{"compound": "Tl2MnF5", "space_group": "P4/mmm", "method": "r2SCAN+U shifted to the HSE06 gap", "photon energy hν at the 1 per micron onset of direct absorption [eV]": 5.06, "computed energy difference ΔE (absorption onset minus band gap) [eV]": 1.31, "photon energy hν at the 10 per micron onset of direct absorption [eV]": 6.52, "direct contribution to the absorption coefficient at 589 nm [per μm]": 0.00, "ideal solar cell efficiency for a 0.5 μm thick absorber with direct absorption only [%]": 0.0}
{"compound": "rhombohedral Li4FeH6", "space_group": "R-3c", "method": "r2SCAN shifted to the HSE06 gap", "photon energy hν at the 1 per micron onset of direct absorption [eV]": 4.10, "computed energy difference ΔE (absorption onset minus band gap) [eV]": 0.23, "photon energy hν at the 10 per micron onset of direct absorption [eV]": 4.44, "direct contribution to the absorption coefficient at 589 nm [per μm]": 0.00, "ideal solar cell efficiency for a 0.5 μm thick absorber with direct absorption only [%]": 0.0}
{"compound": "C18H15N3O4", "space_group": "P-1", "method": "r2SCAN+rVV10 shifted to the HSE06 gap", "photon energy hν at the 1 per micron onset of direct absorption [eV]": 3.43, "computed energy difference ΔE (absorption onset minus band gap) [eV]": 0.01, "photon energy hν at the 10 per micron onset of direct absorption [eV]": 3.61, "direct contribution to the absorption coefficient at 589 nm [per μm]": 0.00, "ideal solar cell efficiency for a 0.5 μm thick absorber with direct absorption only [%]": 1.5}
{"compound": "Pb3(AsO4)2", "space_group": "R-3m", "method": "r2SCAN shifted to the HSE06 gap+SOC", "photon energy hν at the 1 per micron onset of direct absorption [eV]": 4.02, "computed energy difference ΔE (absorption onset minus band gap) [eV]": 0.14, "photon energy hν at the 10 per micron onset of direct absorption [eV]": 4.59, "direct contribution to the absorption coefficient at 589 nm [per μm]": 0.00, "ideal solar cell efficiency for a 0.5 μm thick absorber with direct absorption only [%]": 0.0}
{"compound": "Ca2YbSbO6", "space_group": "Pc", "method": "r2SCAN shifted to the HSE06 gap", "photon energy hν at the 1 per micron onset of direct absorption [eV]": 4.64, "computed energy difference ΔE (absorption onset minus band gap) [eV]": 0.05, "photon energy hν at the 10 per micron onset of direct absorption [eV]": 8.70, "direct contribution to the absorption coefficient at 589 nm [per μm]": 0.00, "ideal solar cell efficiency for a 0.5 μm thick absorber with direct absorption only [%]": 0.0}
{"compound": "monoclinic Rb2PbSi2O7", "space_group": "C2/c", "method": "r2SCAN shifted to the HSE06 gap", "photon energy hν at the 1 per micron onset of direct absorption [eV]": 4.25, "computed energy difference ΔE (absorption onset minus band gap) [eV]": 0.53, "photon energy hν at the 10 per micron onset of direct absorption [eV]": 4.63, "direct contribution to the absorption coefficient at 589 nm [per μm]": 0.00, "ideal solar cell efficiency for a 0.5 μm thick absorber with direct absorption only [%]": 0.0}
{"compound": "monoclinic Tl2Cd2UO6", "space_group": "C2/m", "method": "r2SCAN shifted to the HSE06 gap", "photon energy hν at the 1 per micron onset of direct absorption [eV]": 3.13, "computed energy difference ΔE (absorption onset minus band gap) [eV]": 0.40, "photon energy hν at the 10 per micron onset of direct absorption [eV]": 3.96, "direct contribution to the absorption coefficient at 589 nm [per μm]": 0.00, "ideal solar cell efficiency for a 0.5 μm thick absorber with direct absorption only [%]": 2.7}
{"compound": "Cs3Hf2P5S18", "space_group": "Cc", "method": "r2SCAN+rVV10 shifted to the HSE06 gap", "photon energy hν at the 1 per micron onset of direct absorption [eV]": 3.26, "computed energy difference ΔE (absorption onset minus band gap) [eV]": 0.10, "photon energy hν at the 10 per micron onset of direct absorption [eV]": 3.82, "direct contribution to the absorption coefficient at 589 nm [per μm]": 0.00, "ideal solar cell efficiency for a 0.5 μm thick absorber with direct absorption only [%]": 2.5}
{"compound": "triclinic C3H9Li2NO7S", "space_group": "P-1", "method": "r2SCAN+rVV10 shifted to the HSE06 gap", "photon energy hν at the 1 per micron onset of direct absorption [eV]": 7.31, "computed energy difference ΔE (absorption onset minus band gap) [eV]": 0.12, "photon energy hν at the 10 per micron onset of direct absorption [eV]": 7.92, "direct contribution to the absorption coefficient at 589 nm [per μm]": 0.00, "ideal solar cell efficiency for a 0.5 μm thick absorber with direct absorption only [%]": 0.0}
{"compound": "trigonal FrFeMo2O8", "space_group": "P-3", "method": "r2SCAN+U shifted to the HSE06 gap", "photon energy hν at the 1 per micron onset of direct absorption [eV]": 4.09, "computed energy difference ΔE (absorption onset minus band gap) [eV]": 0.15, "photon energy hν at the 10 per micron onset of direct absorption [eV]": 4.44, "direct contribution to the absorption coefficient at 589 nm [per μm]": 0.00, "ideal solar cell efficiency for a 0.5 μm thick absorber with direct absorption only [%]": 0.0}
{"compound": "3R β-CuSCN", "space_group": "R3m", "method": "r2SCAN shifted to the HSE06 gap", "photon energy hν at the 1 per micron onset of direct absorption [eV]": 3.80, "computed energy difference ΔE (absorption onset minus band gap) [eV]": 0.39, "photon energy hν at the 10 per micron onset of direct absorption [eV]": 4.43, "direct contribution to the absorption coefficient at 589 nm [per μm]": 0.00, "ideal solar cell efficiency for a 0.5 μm thick absorber with direct absorption only [%]": 0.2}
{"compound": "trigonal KGaSiO4", "space_group": "P31c", "method": "r2SCAN shifted to the HSE06 gap", "photon energy hν at the 1 per micron onset of direct absorption [eV]": 6.86, "computed energy difference ΔE (absorption onset minus band gap) [eV]": 1.01, "photon energy hν at the 10 per micron onset of direct absorption [eV]": 7.23, "direct contribution to the absorption coefficient at 589 nm [per μm]": 0.00, "ideal solar cell efficiency for a 0.5 μm thick absorber with direct absorption only [%]": 0.0}